SCAN run on BiSbTe3 in R3m, sheet, 1 layer finished: electron effective mass m* = 0.10 m₀
PET-MAD-S 1.6+D3(BJ) (machine-learned potential) run on ordered AlAs0.5P0.5 in P-4m2 finished: atomic volume = 21.4 Å^3/atom
DFT (LDA) run on TiTaCoAl3 in Amm2 (remark: doubtful: it includes the strain energy of another functional's geometry) finished: enthalpy of formation = -0.33 eV atom⁻¹
revPBE run on MoB4 in Immm, (110) slab, 7.6 Å film finished: WF = 4.88 eV
PBE+D3(BJ)+U run on wurtzite ZnO in P6_3mc, (10-10) slab, 5.6 Å film finished: electron affinity (EA) = 4.40 eV [expt.: electron affinity = 4.6 eV (single crystal, (10-10) face, sputtered and annealed, extrapolated to time zero after annealing, ARUPS)]
DFT-PBE run on Hf2ZrTiO8 in I-42m finished: unit-cell parameter a = 5.045 Å, c = 10.51 Å
DFT-PBEsol run on ordered PbS0.5Se0.5 in P4/mmm finished: enthalpy of formation = -0.53 eV atom⁻¹
PBE+D3(BJ) run on Bi2InSbTe6 in Cm, Te_Bi× (site 1 of 2), 30-atom cell finished: average outward movement of the atoms coordinating the defect site = -0.045 Å, largest displacement magnitude among host-lattice atoms = 0.083 Å
MACE-MPA-0 (machine-learned potential) run on Au3CuSn4 in C2/m, (100) slab, 11.0 Å film finished: surface energy per unit area = 0.68 J/m2
DFT-PBEsol run on L10 CoPt in P4/mmm, (110) slab, 5.6 Å film finished: density of states within about 0.2 eV of the Fermi energy = 1.724 states/eV per atom, largest atomic spin magnetic moment = 2.028 Bohr magnetons
PET-OMat-S (machine-learned potential) run on LaGdH6 in R-3m, La_Gd×, 32-atom cell, from the pure elements finished: defect formation enthalpy ΔH_f = -0.10 eV
DFT-PBEsol run on MnAl12 in Im-3, (001) surface, 3.7 Å film finished: WF = 4.09 eV
rev-vdW-DF2 run on body-centered tetragonal In, (100) slab, 5.0 Å film finished: calculated energy gap = 0.00 eV [expt.: bulk In (I4/mmm): band gap = 0 eV (a metal, no gap)]
DFT-PBEsol run on Mg2CdSe2S in Cmc2_1 finished: electron effective mass m* = 0.18 m₀
DFT-PBE run on MgZnF4 in Cmmm, neutral Mg vacancy, under -2% of biaxial strain in the (001) plane ({001} on the underlying tetragonal axes), 24-atom cell, from the pure elements finished: defect formation enthalpy ΔH_f = 11.64 eV
DFT-PBEsol run on AlN in F-43m, N_i×, 54-atom cell finished: largest atomic spin magnetic moment = 0.430 Bohr magnetons
PBE+D3(BJ) run on HfAsI in P3m1, V_As×, under -1% of biaxial strain in the (0001) plane (on the ordered crystal's own axes), 27-atom cell (remark: doubtful: the moment doesn't fit the electron count, so bands are partly filled on this k-mesh) finished: net spin magnetic moment per cell = 0.745 Bohr magnetons, largest atomic spin magnetic moment = 0.068 Bohr magnetons
DFT (LDA) run on ordered Ga0.8Al0.2Sb in Cm, As_Sb (site 1 of 5), 1 in 15 finished: unit-cell parameter a = 7.382 Å, cell length b = 4.267 Å, c = 17.55 Å, mean distance between the dopant and its 4 nearest neighbours = 2.485 Å, change in average atomic volume = -1.340 %
HSEsol run on ZrPI in P3m1 finished: calculated energy gap = 2.09 eV
DFT-PBE run on NbW2Mo in Imm2 finished: atomic volume = 16.4 Å^3/atom
DFT-PBE run on HfSiO4 in Cmmm, (010) slab, 6.5 Å film finished: electron affinity (EA) = 5.38 eV
DFT-PBE run on ordered Ga0.5Al0.5N in P3m1, Cu_i×, under +2% of biaxial strain in the (0001) plane, 32-atom cell finished: largest displacement magnitude among host-lattice atoms = 0.126 Å
DFT-PBE run on W2Ag in P-3m1 finished: unit-cell parameter a = 4.629 Å, c = 2.666 Å, theoretical density = 15.96 g cm⁻³, average nearest-neighbor distance ⟨d_NN⟩ = 2.666 Å, separation of the closest pair of atoms = 2.666 Å
DFT-PBEsol run on ordered HgSe0.2Te0.8 in Cm, (010) slab, 4.6 Å film finished: valence band maximum below the vacuum level = 5.07 eV
DFT-PBE run on AgAlTe2 in R3m, Sn_Al, 1 in 7 finished: unit-cell parameter a = 4.552 Å, c = 21.83 Å, mean distance between the dopant and its 4 nearest neighbours = 3.102 Å, change in average atomic volume = 1.729 %
vdW-DF2 run on TiSSe in P6_3mc, 2D form, 1 layer finished: calculated energy gap = 0.00 eV
PBE+D3 run on rhombohedral Bi2Se3 finished: calculated minimum direct energy gap = 0.347 eV [expt.: band gap = 0.28 eV (tetradymite type)]
DFT (LDA) run on GaAlNP in P3m1, (11-20) slab, 3.5 Å film finished: electron affinity (EA) = 3.44 eV
PBE0@PBE run on SiO2 in Pna2_1, (010) slab, 17.8 Å film finished: electron affinity (EA) = 3.43 eV [expt.: SiO2 (phase not stated): electron affinity = 0.9 eV]
DFT-r2SCAN run on MnFe2Ni3 in Pmmm, (110) slab, 4.0 Å film finished: density of states within about 0.2 eV of the Fermi energy = 0.706 states/eV per atom, electron spin polarization in an energy window around E_F = -54.26 %, largest atomic spin magnetic moment = 3.838 Bohr magnetons
HSE06@PBE run on Ga2Se3 in P6_122, (0001) slab, 12.8 Å film finished: calculated energy gap = 1.97 eV [expt.: bulk Ga2Se3 (phase not stated): band gap = 1.98 eV]
DFT-HSE06 run on LiRhO2 in I41/amd finished: calculated max. energy gap near E_F = 3.312 eV, calculated highest occupied to lowest unoccupied eigenvalue gap = 3.312 eV